* amorphous InGaZnO$_{4}$ quenched at 3 K/ps, O atom (bonded to 1 In and 2 Ga at 1.82 to 2.22 Å), defect-free, quenched sample 8: LAK on r²SCAN geometries (remark: such values missed their lab check; a learned potential made the glass) NQCC C_Q for ¹⁷O 4.57 MHz